formula; space group; theory; ΔE_mix vs. Pm Cs3RbAu2P2 and Pm K3RbAu2P2 [meV atom⁻¹]
monoclinic Cs2KRbAu2P2; Pm, monoclinic; r2SCAN+SOC; 11.76